| crystal | case | functional | remark | ΔE_vac (P+ surface minus P− surface) [eV] |
|---|---|---|---|---|
| isolated slab with 8 metal-atom layers built from bulk ferroelectric Pca21 HfO2 in the (111) orientation | polar axis c, with 4 H2O taken up on each face per 45 Å² cell | LDA on r2SCAN+rVV10 geometries | not checked against measurements; some molecules are loosely bound and turn easily; sensitive to the arrangement of H | -2.79 |